Calculated properties

crystal, space group, functional, lowest photon energy with direct absorption coefficient α_dir ≥ 1 μm⁻¹ [eV], calculated onset energy in excess of the band gap Eg [eV], lowest photon energy with direct absorption coefficient α_dir ≥ 10 μm⁻¹ [eV], direct absorption coefficient at 589 nm [per μm], limiting efficiency of a 0.5-micrometre-thick solar cell based on the direct absorption spectrum [%]
C22H36MnN6O12, "P-1, triclinic", r2SCAN+rVV10 shifted to the HSE06 gap, 5.04, 1.67, 5.11, 0.00, 0.1
double perovskite Sr2YTaO6, -, r2SCAN shifted to the HSE06 gap, 5.70, 0.20, 5.90, 0.00, 0.0
NaAtO2F2, "Cmcm, orthorhombic", r2SCAN shifted to the HSE06 gap, 5.73, 0.60, 5.86, 0.00, 0.0
Sr4PBr5, "C2/m, monoclinic", r2SCAN+rVV10 shifted to the HSE06 gap, 2.81, 0.02, 3.56, 0.00, 6.6
C8H8N2O4S2, P-1, r2SCAN+rVV10 shifted to the HSE06 gap, 5.25, 0.06, 5.32, 0.00, 0.0
SrTaON2, "C2/m, monoclinic", r2SCAN shifted to the HSE06 gap, 3.17, 0.20, 3.27, 0.00, 2.8
AcCmV2O8, I-4m2, r2SCAN shifted to the HSE06 gap, 4.72, 0.39, 5.20, 0.00, 0.0
Cs2LiSrCl5, "Cmc21, orthorhombic", r2SCAN+rVV10 shifted to the HSE06 gap, 6.49, 0.13, 7.43, 0.00, 0.0